CuAu-ordered Ga₀.₅Al₀.₅N by WC (remark: doubtful: it includes the strain energy of another functional's geometry) → energy relative to the R3m phase -3.07 meV per atom